- first transition state in the aqueous cleavage of the B-O bond of B(OH)2-OSi(OH)3 (a cluster model of borosilicate glass) by HF, 1 further explicit water, etchant at 1 mol/L, associative path; at this point: B-F forms and H transfer: ωB97M-V/SMD//B3LYP-D4 Wiberg bond index of the B–O bond to the leaving group 0.84, q_IAO(central B) 0.94 e, intrinsic atomic orbital (IAO) charge of the departing oxygen -0.90 e, Wiberg bond index (WBI) for the incipient B–F bond 0.32